Calculated properties

clean (110) surface of molybdenum, reaction MoF6 → MoF4* + F* + F* at a full inhibitor layer of butanal (bound by butanal → C4H7O* + ½ H2; 5.9 per nm²), less one molecule per cell,, in-plane cell area 1.54 nm² by rev-vdW-DF2//r2SCAN+rVV10 (remark: not checked against measurements; the inhibitors move aside, over an unknown barrier) -> reaction energy (from the separated reactants to the adsorbed products) -2.15 eV
clean (100) surface of TiN, bis(N,N'-diisopropylacetamidinato)cobalt adsorbed, in-plane cell area 1.78 nm² by RPBE//r2SCAN+rVV10 (remark: not checked against measurements; the adsorbed molecule has a nearly broken bond) -> molecular adsorption energy (negative if bound) 1.10 eV
θ-TaN(0001) terminated by a full layer of NH at the next N sites, reaction N-H* + MoF6 → N-MoF5* + HF, in-plane cell area 0.89 nm² by r2SCAN+rVV10 (remark: not checked against measurements; its electronic state is in doubt) -> reaction energy (from the separated reactants to the adsorbed products) -1.35 eV, reaction energy (from the separated reactants to the separated products) -1.12 eV, desorption energy of the gaseous product 0.24 eV
clean (110) surface of tungsten, tetrakis(dimethylamido)hafnium adsorbed on a full inhibitor layer of butylsilane (bound by SiH3(nBu) → SiC4H11* + ½ H2; 4.7 per nm²), in-plane cell area 1.48 nm² by optB88-vdW//r2SCAN+rVV10 (remark: not checked against measurements) -> molecular adsorption energy (negative if bound) -0.85 eV
bare Cu(111), bis(ethylcyclopentadienyl)ruthenium adsorbed on a full inhibitor layer of (dimethylamino)dimethyl(octyl)silane (bound by SiMe2(nOct)(NMe2) → SiC12H28N* + ½ H2; 1.3 per nm²), less one molecule per cell,, 1.48 nm² cell by r2SCAN+rVV10 -> shortest distance from the molecule's H to the surface's Cu 2.34 Å, height of the precursor's Ru above the undisturbed layer's top heavy atom -0.1 Å, net Bader charge of the adsorbed molecule -0.08 e
non-crystalline SiO2 with 4.1 surface OH groups per square nanometer, reaction O-H* + MoCl5 → O-MoCl4* + HCl at a full inhibitor layer of (dimethylamino)dimethyl(3,3,3-trifluoropropyl)silane (bound by SiMe2(C2H4CF3)(NMe2) + H* → SiC5H10F3* + C2H7N; 2.1 per nm²), in-plane cell area 1.45 nm² by r2SCAN+rVV10 (remark: an unconfirmed saddle; one patch of a glass that a learned potential made; the slab has a lower form) -> Bader charge of the reacting Mo atom at the transition state 2.22 e, Bader charge of the reacting Cl atom at the transition state -0.48 e
0.25 ML O(hcp)/Ru(0001) in the (2×2) phase, reaction [C6H6N]* + MoO2Cl2 → Cl* + [C6H6N]MoO2Cl* at a full inhibitor layer of aniline (bound by aniline → C6H6N* + ½ H2; 4.0 per nm²), 10 Pa gas pressure, 1.76 nm² cell by transition-state theory on rev-vdW-DF2//r2SCAN+rVV10 (remark: not checked against measurements; from a constrained structure, not a true saddle; with estimated vibrations) -> log10 of the rate constant of the reaction from the adsorbed state in s⁻¹ (400 °C) 1.3
non-crystalline HfO2 with 6.7 surface OH groups per square nanometer, reaction O-H* + GaMe3 → O-GaMe2* + CH4 (GaMe3 = trimethylgallium) at a full inhibitor layer of aniline (bound by aniline + OH* → C6H6N* + H2O; 4.2 per nm²), less one molecule per cell,, 10 Pa gas pressure, 1.19 nm² cell by transition-state theory on r2SCAN+rVV10 (remark: not checked against measurements; one patch of a glass that a learned potential made; with estimated vibrations) -> Arrhenius activation energy of the reaction from the adsorbed state (250 °C) 0.35 eV, log10 of the prefactor of the reaction from the adsorbed state in s⁻¹ (250 °C) 8.6, log10 of the rate constant of the reaction from the adsorbed state in s⁻¹ (250 °C) 5.3, log10 of the reverse rate constant in s⁻¹ (250 °C) -7.1, Arrhenius activation energy of desorption of the gaseous product (250 °C) 0.06 eV, log10 of the prefactor of desorption of the gaseous product in s⁻¹ (250 °C) 12.6
bare NiAl(110), reaction MoF6 → MoF5* + F*, 0.92 nm² cell by rev-vdW-DF2//r2SCAN+rVV10 (remark: r2SCAN+rVV10 missed its lab check on barriers; a higher saddle may lie on the way; a lower path may exist; other bonds change too) -> transition-state energy (relative to the separated reactants) -2.53 eV
hydroxylated hexagonal La2O3(0001), with 10.0 OH per nm², reaction [C6H6N]* + MoO2Cl2 → Cl* + [C6H6N]MoO2Cl at a full inhibitor layer of aniline (bound by aniline + OH* → C6H6N* + H2O; 3.3 per nm²), less one molecule per cell,, 1.20 nm² cell, gas at 10 Pa by transition-state theory on rev-vdW-DF2//r2SCAN+rVV10 (remark: not checked against measurements; from a constrained structure, not a true saddle; the products lie above the transition state; the slab has a lower form; the surface has many forms, and lower ones may exist; with estimated vibrations) -> log10 of the net rate per site in s⁻¹, ignoring competing reactions (250 °C) 4.2, log10 of the net rate per site in s⁻¹, ignoring competing reactions (400 °C) 4.2, log10 of the net rate per site in s⁻¹, ignoring competing reactions (550 °C) 4.0
β-Si3N4(0001) with 6.0 OH and 6.0 NH per nm², carrying the product of Mo(cht)(CO)3 → Mo(cht)(CO)2* + CO, reaction Mo(cht)(CO)2* + H2 → Mo(cht)(CO)(H2)* + CO, 1.50 nm² cell by ωB97M-V//r2SCAN+rVV10 (remark: not checked against measurements; the precursor's own reaction is doubtful; the slab has a lower form) -> reaction energy (from the separated reactants to the adsorbed products) 0.97 eV, reaction energy (from the separated reactants to the separated products) 1.03 eV, desorption energy of the gaseous product 0.06 eV
non-crystalline Al2O3 with 7.2 surface OH groups per square nanometer, reaction O-H* + WF6 → O-WF5* + HF at a full inhibitor layer of (dimethylamino)trimethylsilane (bound by SiMe3(NMe2) + H* → SiC3H9* + C2H7N; 2.7 per nm²), in-plane cell area 1.11 nm² by HSE06-D3(BJ)//r2SCAN+rVV10 (remark: not checked against measurements; one patch of a glass that a learned potential made; the slab has a lower form) -> transition-state energy (relative to the separated reactants) 1.16 eV, activation barrier (from the adsorbed state) 1.62 eV, shift of the transition-state energy by the inhibitor (inhibited less uninhibited surface, each at its best site) 1.86 eV, reaction energy (from the separated reactants to the adsorbed products) 0.51 eV, reaction energy (from the separated reactants to the separated products) -0.01 eV
amorphous MoO3 surface bearing 4.1 OH groups per square nanometer, a model of the native oxide on Mo metal, bis(ethylcyclopentadienyl)ruthenium adsorbed on a full inhibitor layer of bis(dimethylamino)dimethylsilane (bound by SiMe2(NMe2)2 + H* → SiC4H12N* + C2H7N; 2.0 per nm²), less one molecule per cell,, in-plane cell area 1.46 nm² by r2SCAN+rVV10 (remark: not checked against measurements; one patch of a glass that a learned potential made; the adsorbed precursor is ionized, so this holds only at about one per cell) -> molecular adsorption energy (negative if bound) -1.02 eV
Si(100)-(2×1), with one OH and one H on each dimer, and every OH on the same side of the row, methoxo(methyl)bis(methylcyclopentadienyl)hafnium adsorbed, 1.18 nm² cell by HSE06-D3(BJ)//r2SCAN+rVV10 (remark: not checked against measurements) -> molecular adsorption energy (negative if bound) -1.11 eV
2×1-reconstructed Ge(100) with both atoms of each dimer terminated by one H apiece, reaction Ge-H* + Hf(NMe2)4 → Ge-NMe2* + HfH(NMe2)3 (Hf(NMe2)4 = tetrakis(dimethylamido)hafnium), in-plane cell area 1.28 nm² by HSE06-D3(BJ)//r2SCAN+rVV10 (remark: not checked against measurements) -> reaction energy (from the separated reactants to the adsorbed products) -0.10 eV, reaction energy (from the separated reactants to the separated products) 0.77 eV, desorption energy of the gaseous product 0.87 eV
model of the native oxide film on cobalt, wurtzite CoO(0001) with bridging OH at a surface density of 5.7 nm⁻², reaction Ru(acac)2(CO)2 → Ru(acac)(CO)2* + acac* (Ru(acac)2(CO)2 = bis(acetylacetonato)dicarbonylruthenium), in-plane cell area 1.40 nm² by optB88-vdW//r2SCAN+rVV10 (remark: r2SCAN+rVV10 missed its lab check on barriers; a lower path may exist; a lower, reacted state exists; this method nearly closes the oxide's gap) -> activation barrier (from the adsorbed state) 1.21 eV